Computed values

HSE06 predicts that Nb4Co3Rh [Fmm2] has a calculated band gap of 0.00 eV.

HSE06 predicts that the (11-20) face of BaNi2Ge [R-3m, rhombohedral] (4.1 Å film) (remark: doubtful: it includes the strain energy of another functional's geometry) has a specific surface energy of 0.96 J m⁻².

HSE06 predicts that the (001) face of Pd5Al2 [C2/c, monoclinic] (10.7 Å film) has a DOS within ~0.2 eV of E_F of 0.317 states/eV per atom.

r2SCAN gives the point defect Sc_Ca in CaV2O5 [P21/m, monoclinic] (1 in 4) (remark: doubtful) a total spin moment m_s of the cell of 0.010 μB and a maximum local spin moment of 0.965 μB.